First-principles data

Q: What does r2SCAN molecular dynamics give for a lattice Ga atom given an initial recoil energy in gallium nitride in P63mc (wurtzite, PKA coordinated by 4 N, 192-atom box at 0 K, initial velocity along [-0.7 1 -0.3 0.12], 50° from the closest bond, line of flight 0.8 Å from the Ga atom 3.1 Å in front)?
A: The greatest distance of the primary recoil atom from its original site for an initial kinetic energy of 32.6 eV is 3.26 angstrom and the greatest distance of the primary recoil atom from its original site for an initial kinetic energy of 35.7 eV is 4.21 angstrom.